Computed values

With SevenNet-0 (machine-learned potential), we obtain for orthorhombic Ga$_5$PAs$_3$Sb (Imm2) a VRH shear modulus G of 23.64 GPa, a Hill-averaged Young's modulus of 62.24 GPa, a polycrystalline Poisson's ratio ν (Hill average) of 0.317, a H$_V$ (empirical estimate) of 3.569 GPa, a longitudinal sound velocity v$_l$ (polycrystalline) of 4.201 km/s and a transverse elastic wave velocity in the polycrystal of 2.176 km/s. Calculations on In substituting for Mo (In$_{Mo}$) (site 2 of 2) in hexagonal ZrMo$_3$S$_8$ (P-6m2) (1 in every 9 substituted) with r2SCAN+D3(BJ) yield an electronic density of states near the Fermi level (within about 0.4 eV) of 0.247 states/eV per atom.